Simulation summary

B1 MgO, point defect Fe$_\text{Mg}$, q = +1, S = 5/2, without phonon–carrier scattering, n$_{def}$ = 1×10²⁰ cm⁻³; HSE06 (partly with r2SCAN force constants) + T-matrix and Boltzmann transport (remark: the same calculation in r2SCAN missed its lab check on dopants that give free carriers; the defect's scattering is probably a little low; leaves out scattering by the defect's spin or reorientation); relative decrease in lattice thermal conductivity κ$_{L}$ at 300 K: 15 %; extra thermal resistivity at T = 300 K: 3.1 m K/kW
3C-SiC, point defect Pt$_\text{C}$, neutral, defect concentration 1 × 10²⁰ cm⁻³; PBEsol (partly with r2SCAN force constants) + T-matrix and Boltzmann transport (remark: the same calculation in r2SCAN missed its lab check; from a small supercell, whose images affect the defect strongly); relative decrease in lattice thermal conductivity κ$_{L}$ at 300 K: 72 %; extra thermal resistivity at T = 300 K: 5.2 m K/kW
ZnInGaO4 (R3m), interstitial H, ordered model, charge +1, no free-carrier scattering, 1e20 defects/cm³, averaged over directions; PBEsol (partly with r2SCAN force constants) + T-matrix and Boltzmann transport (remark: the same calculation in r2SCAN missed its lab check on dopants that give free carriers; the defect's scattering is probably a little low; the real, disordered material conducts heat much less well; probably a little high, from the phonon mesh; rough, as an atom is too loosely held to be harmonic); relative decrease in lattice thermal conductivity κ$_{L}$ at 300 K: 28 %; extra thermal resistivity at T = 300 K: 16 m K/kW
zinc-blende GaAs (F$\bar{4}$3m), point defect Li$_\text{Ga}$, -2 charge state, 1 × 10²⁰ defects per cm³, excluding phonon scattering by free carriers; PBEsol (partly with r2SCAN force constants) + T-matrix and Boltzmann transport (remark: the same calculation in r2SCAN missed its lab check on dopants that give free carriers; the defect's scattering is probably a little low; the change in the bonds probably reaches beyond the atoms calculated; from a small supercell, whose images affect the defect strongly); relative decrease in lattice thermal conductivity κ$_{L}$ at 300 K: 45 %; extra thermal resistivity at T = 300 K: 23 m K/kW